Computed values

ScBiH2ClI3 (P3m1) | rVV10 | CBM effective mass: 0.90 m_0
Al8PAs3Sb4 (C2) | optB88-vdW (remark: doubtful) | CBM effective mass: 0.33 m_0
TlBa2PCl2 (P-6m2), +4.5% biaxial strain in the (0001) plane | r²SCAN | CBM effective mass: 0.41 m_0
titanium dioxide(B) (C2/m), +0.5% uniaxial strain along [100] | r²SCAN | CBM effective mass: 2.13 m_0; vs experiment: unstrained TiO2 (anatase, I41/amd): electron mass = 1 m_e (single crystal)
Al2SSe2 (I4_1md) | rSCAN | CBM effective mass: 0.41 m_0
CdAu2SiSe4 (I-42m) | TASK | CBM effective mass: 0.06 m_0
SnC2N2S2 (P-1) | rev-vdW-DF2 | CBM effective mass: 1.37 m_0
ZnPdC4N4 (P4_2/mcm), at 3 GPa | r²SCAN | CBM effective mass: 1.31 m_0
AlLuB2O6 (R-3) | WC | CBM effective mass: 1.37 m_0
C11H8BrN3O (P-1), at 2 GPa | rev-vdW-DF2 (remark: doubtful) | CBM effective mass: 2.60 m_0
CuLaCaS3 (Cmcm) | PBEsol | CBM effective mass: 1.08 m_0
C14H6Br2O2 (P-1), at 6 GPa | r2SCAN+D3(BJ) (remark: doubtful) | CBM effective mass: 1.75 m_0
Ag3SO4F (P-43m) | HSE06 | CBM effective mass: 0.45 m_0
RbTe (Pbam), +1.6% uniaxial strain along [100] | PBEsol (remark: doubtful) | CBM effective mass: 0.76 m_0
Ge6SiO8 (F-43m) | PBEsol | CBM effective mass: 0.56 m_0
YbLiSe2 (R-3m), on the lattice of LiYbS2 | PBEsol | CBM effective mass: 0.31 m_0